Simulation summary

crystal	system	theory	remark	log10[uptake rate on Cu(111) / uptake rate on La2O3] at 150 °C	log10[uptake rate on Cu(111) / uptake rate on La2O3] at 250 °C	log10[uptake rate on Cu(111) / uptake rate on La2O3] at 350 °C
bare Cu(111) versus hydroxylated hexagonal La2O3(0001), with 10.0 OH per nm²	initial uptake of (cyclopentadienyl)tris(dimethylamido)hafnium with no inhibitor, precursor pressure of 10 Pa	transition-state theory on rev-vdW-DF2//r2SCAN+rVV10 (no better than guessing on published processes)	this method missed its lab check on sticking probabilities; first steps on ideal surfaces, not a film's selectivity; the slab has a lower form; this approach missed its lab check on selectivity; uptake on Cu(111) may be too high	-0.9	-0.2	0.3